Simulation summary

| crystal | symmetry | case | theory | remark | minimum principal component of the elastic dipole tensor for q = 0 (positive = expansive) [eV] | intermediate principal elastic dipole component, charge 0 (sign convention: positive = expansive) [eV] | maximum eigenvalue of the elastic dipole tensor P_ij for q = 0 (positive = expansive) [eV] |
|---|---|---|---|---|---|---|---|
| 4H-SiC | - | V_C-Mg_Si, ground-state structure at each charge state q | DD-r2SCAN | not checked against measurements | 5.6 | 5.8 | 7.6 |
| alpha-Al2O3 | R-3c | Zn_Al-Y_Al, ground-state structure at each charge state q | HSEsol | the supercell may bias an open shell's anisotropy; not checked against measurements | 20.6 | 29.1 | 35.0 |